DFT results

We ran r²SCAN+rVV10 on HfO₂ in the antipolar Pbca structure, dual-substituted on the cation sublattice with 3.12% Al and 3.12% Ta (zero pressure, one Hf₃₀AlTaO₆₄ SQS) and found that its mean net Bader charge of Al is 2.60 e, its mean net Bader charge of Hf is 2.73 e, its mean net Bader charge of Ta is 3.04 e and its mean net Bader charge of O is -1.37 e.

When Gd-doped layered hexagonal Al₀.₇₅Sc₀.₂₅N (12.5% of cation sites, layers held flat) (zero pressure, one Al₃₀Sc₁₂Gd₆N₄₈ SQS) is calculated with r²SCAN+rVV10, the mean net Bader charge of Al is 2.50 e, the mean net Bader charge of Gd is 1.85 e, the mean net Bader charge of Sc is 1.88 e and the mean net Bader charge of N is -2.26 e.

When antipolar orthorhombic (Pbca) HfO2 with Al on 6.25% of the cation sites and compensating vacancies on 1.56% of the O sites (clamped to the polar phase's (111) plane at 0% biaxial strain, in its own lowest orientation, one quasi-random Hf30Al2O63 cell) is calculated with r²SCAN+rVV10, the mean net Bader charge of Al is 2.60 e, the mean net Bader charge of Hf is 2.73 e and the mean net Bader charge of O is -1.38 e.

When wurtzite AlN with Zn on 8.33% of the cation sites and Ti on 8.33% of the cation sites (stress-free, one quasi-random Al40Zn4Ti4N48 cell) is calculated with r²SCAN+rVV10, the mean net Bader charge of Al is 2.50 e, the mean net Bader charge of Zn is 1.10 e, the mean net Bader charge of Ti is 2.05 e and the mean net Bader charge of N is -2.35 e.

When wurtzite AlN with 16.7% Mg and 16.7% Si on the cation sublattice ((0001) film, +3% epitaxial strain, one Al₃₂Mg₈Si₈N₄₈ SQS supercell) is calculated with r²SCAN+rVV10, the mean net Bader charge of Al is 2.49 e, the mean net Bader charge of Mg is 1.70 e, the mean net Bader charge of Si is 3.12 e and the mean net Bader charge of N is -2.47 e.

When wurtzite AlN with In on 12.5% of the cation sites and Y on 12.5% of the cation sites (stress-free, one quasi-random Al36In6Y6N48 cell) is calculated with r²SCAN+rVV10, the mean net Bader charge of Al is 2.49 e, the mean net Bader charge of Y is 1.97 e, the mean net Bader charge of In is 1.54 e and the mean net Bader charge of N is -2.31 e.

When wurtzite AlN doped with 41.7% Sc on the cation sites (zero pressure, one Al₂₈Sc₂₀N₄₈ SQS) is calculated with r²SCAN+rVV10, the mean net Bader charge of Al is 2.49 e, the mean net Bader charge of Sc is 1.88 e and the mean net Bader charge of N is -2.24 e.

When planar-constrained hexagonal h-AlN with 25% of the cations replaced by Mg and 25% by Hf (zero pressure, one Al₂₄Mg₁₂Hf₁₂N₄₈ SQS) is calculated with r²SCAN+rVV10, the mean net Bader charge of Al is 2.51 e, the mean net Bader charge of Mg is 1.71 e, the mean net Bader charge of Hf is 2.34 e and the mean net Bader charge of N is -2.27 e.

We ran r²SCAN+rVV10 on wurtzite Al₀.₆₇Sc₀.₃₃N with Zn on 6.25% of the cation sites and compensating vacancies on 2.08% of the N sites (zero pressure, one Al₂₉Sc₁₆Zn₃N₄₇ SQS) and found that its mean net Bader charge of Al is 2.49 e, its mean net Bader charge of Sc is 1.88 e, its mean net Bader charge of Zn is 1.00 e and its mean net Bader charge of N is -2.24 e.

We ran r²SCAN+rVV10 on layered hexagonal (held flat) AlN with Dy on 16.7% of the cation sites (stress-free, one quasi-random Al40Dy8N48 cell) and found that its mean net Bader charge of Al is 2.51 e, its mean net Bader charge of Dy is 1.87 e and its mean net Bader charge of N is -2.40 e.

When wurtzite AlN doped with 4.17% Dy on the cation sites (zero pressure, one Al₄₆Dy₂N₄₈ SQS) is calculated with r²SCAN+rVV10, the mean net Bader charge of Al is 2.50 e, the mean net Bader charge of Dy is 1.87 e and the mean net Bader charge of N is -2.47 e.

We ran r²SCAN+rVV10 on La-doped zinc-blende AlN (4.17% of cations replaced) (zero pressure, one Al₄₆La₂N₄₈ SQS) and found that its mean net Bader charge of Al is 2.49 e, its mean net Bader charge of La is 1.78 e and its mean net Bader charge of N is -2.46 e.